First-principles data

compound, space group, system, method, remark, substitutional energy [eV]
LaGa6, #125, "In dopant on a Ga site (5-fold site), substitution level 1/24", DFT (PBEsol), -, 0.45
Hf2Ta2CN3, #164, "Mo dopant on a Ta site, substitution level 1/8", MACE-MPA-0 (machine-learned potential), -, 1.53
B2 TiRu, Pm-3m, "As substituting for Ti, 1 in 16", DFT (r2SCAN), -, 0.91
Mg2LaPd, #63, "Al dopant on a Mg site, substitution level 1/12", DFT (PBEsol), -, -0.47
BiBO3, P21/c, "P substituting for O (site 1 of 3), 1 in 24", hybrid DFT (HSE06), -, 5.87
LaIrAl6, #123, "Y dopant on a La site, substitution level 1/4", r²SCAN+SOC, -, 0.48
ZrZnInAl, #47, "Li dopant on a Zn site, substitution level 1/8", MACE-MPA-0 (machine-learned potential), -, 0.04
CaLa2CoO6, R-3, "Zr substituting for La, 1 in 8", r²SCAN+rVV10, doubtful, -0.26
Nb3CN2, #187, "P dopant on a N site (site 2 of 3), substitution level 1/16", OFR2, doubtful: it includes the strain energy of another functional's geometry, 2.93
black P, -, "substitutional C, substitution level 1/24", rev-vdW-DF2, -, 1.81
La3RhAg2In3, #157, "Sn dopant on an In site, substitution level 1/9", hybrid DFT (HSE06), -, -0.51
ilmenite CdSnO3, #148, "As dopant on an O site, substitution level 1/24", hybrid DFT (HSE06), doubtful: it includes the strain energy of another functional's geometry, 6.03
In3NP2, #44, "Se dopant on a P site, substitution level 1/10", DFT (r2SCAN), -, -0.27
TaRuCoAl, #216, "Si dopant on an Al site, substitution level 1/8", hybrid DFT (HSE06), -, 0.15
ordered GaP0.125As0.625Sb0.25, #25, "Ge dopant on an As site (site 2 of 3), substitution level 1/10", DFT (PBEsol), -, 0.94
Zr2GaSb3, P-4m2, "Nb substituting for Zr, 1 in 8", DFT (PBEsol), -, 0.98